DFT results

r2SCAN+rVV10 predicts that Ni₃GaAs₃ (nickel gallium arsenide) (P2₁/m, monoclinic) has an atomic volume of 14.7 A^3/atom.
r2SCAN+rVV10 gives La₂FeRhTe₆ (lanthanum iron rhodium telluride) (P1̄, triclinic) a D(EF) of 0.228 per eV per atom.
r2SCAN gives BaCu₂NbN₃ (barium copper niobium nitride) (P2₁/c, monoclinic) (nonmagnetic calculation) a computed direct band gap of 0.38 eV.
r2SCAN gives intermetallic MgFeAg₂ (Pmma, orthorhombic) (remark: the magnetic order is undecided) a net spin moment of 0.70 μB/atom.
r2SCAN+DMFT at 600 K, paramagnetic predicts that VO (vanadium oxide) (Pmmn, orthorhombic) has a largest instantaneous local magnetic moment along one axis from DMFT of 2.92 μB, a largest PM-state long-lived site magnetic moment along one axis calculated with DMFT of 2.80 μB and a DMFT gap in the paramagnetic phase of 2.2 eV.
r2SCAN gives CuAs₂ (copper arsenide) (P2₁/c, monoclinic) an atomic volume of 19.4 A^3/atom.
r2SCAN+DMFT at 600 K gives Sr₃Tc₄O₁₂ (strontium technetium oxide) (R3̄m, rhombohedral) (double counting: following, bands: r2scan, kelvin: 600) a percentage of magnetic-ion-derived states at the poorer edge of the DMFT gap Eg, reported as 0 if Eg is zero or set by a wide band of 0.00 %.
r2SCAN+rVV10 predicts that Cr₂SnSe₅ (chromium tin selenide) (C2/m, monoclinic) has a calculated density of 5.83 g/cm^3, an energy above the lowest-energy combination of other phases of 43 meV/atom, an atomization energy per atom of 3.70 eV per atom and a D(EF) of 0.09 per eV per atom.
r2SCAN predicts that Li5N (P6/mmm) has a calculated density of 0.77 g/cm^3, an energy above the lowest-energy combination of other phases of 77 meV/atom, an atomization energy per atom of 2.33 eV per atom and a D(EF) of 0.22 per eV per atom.
r2SCAN gives intermetallic ScFe₂Sn (Fm3̄m, cubic) (nonmagnetic calculation) an atomic volume of 14.6 A^3/atom.
r2SCAN predicts that BaCuRuO₅ (barium copper ruthenium oxide) (P4₂/mmc, tetragonal) has a maximum local moment m_max of 1.37 μB, a net magnetization of 0.00 T and an energy gain of the FM state over the most stable alternative spin configuration of -123 meV per magnetic atom.
r2SCAN+rVV10 gives Nb₂MnH₂ (niobium manganese hydride) (P3̄, trigonal) (nonmagnetic calculation) an atomic volume of 10.1 A^3/atom.
r2SCAN predicts that the (102) face of Co₂ZnSi (cobalt zinc silicide) (P4/mmm, tetragonal) has a surface energy γ of 1.98 J/m2.
r2SCAN predicts that LiCuP2N4 (I-4) has an atomic volume of 9.4 A^3/atom.
r2SCAN gives SrCu3 (Cmcm) an E_form of 0.02 eV per atom.
r2SCAN gives CsLiMgH₄ (cesium lithium magnesium hydride) (P6₃mc, hexagonal) a calculated density of 2.66 g/cm^3, an energy above the lowest-energy combination of other phases of 27 meV/atom and an atomization energy per atom of 2.25 eV per atom.